First-principles data

r2SCAN+rVV10 predicts that the etch step (*Sb)2(*SbH)GaCl → the surface without it + GaCl(g) (GaCl leaving; once the site has reacted with 1 HCl) on GaSb (110) surface, no adsorbates (1.58 nm^2 surface supercell) (remark: it's only for a move to another site; the saddle may be that of another motion) has a Ga-Sb distance at the transition state (a bond that the reaction breaks, shortest of 3) of 2.93 Å, a Ga-Sb distance at the transition state (a bond that the reaction breaks, longest of 3) of 5.09 Å and a lower bound on the transition state's imaginary frequency of 85 cm-1.